HSE06 on r²SCAN geometries predicts that an In atom (bonded to 5 O; to 4 O without the defect; 2.91 Å from the defect) at an O vacancy holding two H (charge 0; as two H on metals; the missing O was bonded to 2 In and 1 Ga; nearest metals In at 2.0 Å, Ga at 2.0 Å, In at 2.9 Å, Ga at 3.6 Å and Ga at 3.9 Å) in amorphous form of InGaZnO₄ (remark: such values missed their lab check, which had only other elements; a learned potential made the glass; includes a lasting rearrangement of the glass) has a C_Q (e²qQ/h) of ¹¹⁵In of 284 MHz.